Computed values

Crystal, Space group, Case, Theory, Remark, Result
low-density amorphous InGaZnO₄ (4.75 g/cm³), -, "O atom (bonded to 3 In and 1 Zn at 2.04 to 2.20 Å), defect-free, quenched sample 5", r2SCAN with semicore states, such values missed their lab check; a learned potential made the glass, NQCC C_Q for ¹⁷O -1.06 MHz
amorphous SiO2 with 4.1 OH per nm², -, "reaction Ru(tmm)(CO)3 → Ru(tmm)(CO)2* + CO (Ru(tmm)(CO)3 = tricarbonyl(trimethylenemethane)ruthenium) at a full inhibitor layer of tris(dimethylamino)(methyl)silane (bound by SiMe(NMe2)3 + H* → SiC5H15N2* + C2H7N; 1.4 per nm²), less one molecule per cell,, 1.45 nm² cell, gas at 10 Pa", transition-state theory on optB88-vdW//r2SCAN+rVV10, not checked against measurements; an unconfirmed saddle; one patch of a glass that a learned potential made; the slab has a lower form; with estimated vibrations, "lg(r_net / s⁻¹) per site, competing pathways excluded, T = 150 °C -12.1; lg(r_net / s⁻¹) per site, competing pathways excluded, T = 250 °C -10.1; lg(r_net / s⁻¹) per site, competing pathways excluded, T = 350 °C -8.8"
SiCl₄ on alpha-Al₂O₃(0001) bearing 5.1 singly coordinated OH and 5.1 bridging OH per nm², -, "coverage 0.73 per nm², intact", r2SCAN+rVV10, "at best metastable, as a reacted form is lower in r2SCAN+rVV10", shortest Si_ads–O_surf bond distance 1.86 Å; shortest H···Cl hydrogen-bond distance (surface O-H donor) 2.36 Å; largest change in Si-Cl bond length on adsorption 0.103 Å
decomposition of adsorbed Ru(CH₂CHCHCH₂)(CO)₂ to adsorbed Ru(CO)₂ and adsorbed CH₂CHCHCH₂ on the Ru(0001) surface, -, -, harmonic transition-state theory on optB88-vdW//rev-vdW-DF2, the same calculation in rev-vdW-DF2 missed its lab check on barriers; the saddle has no imaginary mode on a rigid slab, "log10 of the forward rate constant in s⁻¹ at 200 °C 9.1; log10 of the forward rate constant in s⁻¹ at 300 °C 9.8; log10 of the forward rate constant in s⁻¹ at 400 °C 10.2; log10(k_rev/s⁻¹) at 300 °C, per site at unit coverages 8.4"
amorphous In-Ga-O with In:Ga = 3:1, -, "In atom (with a share of the trapped electrons; neighbours O at 2.08, 2.10, 2.19, 2.27 and 2.38 Å; nearest metal In at 3.05 Å; 5.49 Å from the defect) at interstitial H (charge -1; as a hydroxyl; nearest metals In at 2.6 Å, Ga at 2.6 Å, In at 2.8 Å, In at 2.8 Å and In at 3.1 Å)", HSE06 ΔSCF on r2SCAN geometries, "not checked against measurements; a learned potential made the glass; it may ionize in a larger cell; metals trap two of the electrons, and in HSE06 such forms are almost never as stable as charge +1; includes a lasting rearrangement of the glass; without the cell's charged background, about 0.2 eV higher per unit of positive charge", In 3d core-level shift (CLS) from the mean In binding energy in the pristine film -0.91 eV
"HfCl4 adsorbed on TiN(111), with a full layer of F in the places of the next N", -, "coverage 1.08 per nm², intact", rev-vdW-DF2, "not checked against measurements; an idealized termination; at best metastable, as a reacted form is lower in r2SCAN+rVV10", adsorption energy (negative if bound) -0.35 eV
zinc-blende BP, F-43m, "Mo on B's site, charge -1, no free-carrier scattering, 1e20 defects/cm³", HSE06 (partly with r2SCAN force constants) + T-matrix and Boltzmann transport, "the same calculation in r2SCAN missed its lab check on dopants that give free carriers; from a small supercell, whose images affect the defect strongly", κ_lat at 300 K with boundary scattering (L = 20 nm) 26.1 W/(m K); κ_lat at 300 K with boundary scattering (L = 100 nm) 54.9 W/(m K); κ_lat at 300 K with boundary scattering (L = 1000 nm) 86.0 W/(m K)
charge-compensated La-doped tetragonal ZrO₂ (P42/nmc) with La on 12.5% of cation sites and vacancies on 3.12% of O sites, -, "stress-free, one quasi-random Zr28La4O62 cell", DFT (PBEsol), the same calculation in r2SCAN+rVV10 missed its lab check, "εr^S (static, mean) 42.4; lowest principal static dielectric constant at constant strain 27.3; intermediate principal low-frequency dielectric constant at constant strain, ionic plus electronic 39.1; highest principal static relative permittivity at constant strain 60.7"
CaCo₂Si₂ (calcium cobalt silicide), I4/mmm, -, r2SCAN meta-GGA, not checked against measurements, "electron-phonon mass enhancement parameter λ 0.180; transport electron-phonon coupling constant λtr along a 0.184; λtr,c 0.189; logarithmic mean phonon energy, ω_log 27.4 meV"
Ni grown pseudomorphically on the clean MgO(100) surface, -, 3 monolayers, r2SCAN+rVV10, -, "work function, φ 4.44 eV; shortest distance between the first layer and substrate O atoms 2.01 Å; Bader charge per atom in the first layer 0.03 e; unsigned Hirshfeld spin moment per atom in the outermost layer 0.74 Bohr magnetons; first moment of the top layer's d-projected DOS relative to EF -1.36 eV"
gaseous ZnCl2(NCMe)⁻, -, "doublet, in loosely held pieces, anion of: (acetonitrile)dichlorozinc", ωB97X-D3(BJ), -, minimum Zn-Cl distance 2.284 Å; internuclear separation R(Zn–N) 6.759 Å
PhSH adsorbed on bare monoclinic WO3(001), -, "coverage 0.92 per nm², intact", r2SCAN+rVV10, -, "q_ads (Bader, net) 0.16 e; change in vacuum level on adsorption -0.75 eV"
substitutional aluminum at the Zr site in the 180° polarization domain wall lying on (010) in Pca2_1 ZrO₂, -, "with the tetragonal pattern reversed and the polar layers in register, which is locally Pbca, charge -1, defect at (0, 0, 0) of the non-polar parent's cell, one defect per 54 Å² of wall", LDA on r2SCAN+rVV10 geometries, "not checked against measurements; uncorrected for its images' field, which can attract the wall", "binding energy of the defect to the domain wall, positive for attraction 0.012 eV; absolute domain-to-domain energy difference of the defect 0.002 eV"
the gas-phase dissociation HfCp(NH2) → HfCp + NH2, -, -, ωB97M-V//ωB97X-D3(BJ), not checked against measurements; spin-contaminated, D_0 4.52 eV
C, Fd3̄m, "fluorine at a substitutional site, neutral, 1 unpaired electron, 1e20 defects/cm³", r2SCAN + T-matrix and Boltzmann transport, this method missed its lab check; leaves out scattering by the defect's spin or reorientation, κ_lat at 300 K with boundary scattering (L = 20 nm) 61.5 W/(m K); κ_lat at 300 K with boundary scattering (L = 100 nm) 158 W/(m K); κ_lat at 300 K with boundary scattering (L = 1000 nm) 307 W/(m K)
isolated system of one neutral sulfur atom and one neutral ruthenium atom, -, "lowest electronic state found, relative to the separate atoms", scalar-relativistic PBE0, not checked against measurements, interaction potential at an internuclear distance of 1.2 Å 36.73 eV; interaction potential at an internuclear distance of 1.3 Å 21.28 eV; interaction potential at an internuclear distance of 1.4 Å 11.49 eV; interaction potential at an internuclear distance of 1.5 Å 5.378 eV; interaction potential at an internuclear distance of 1.6 Å 1.617 eV; interaction potential at an internuclear distance of 1.8 Å -2.670 eV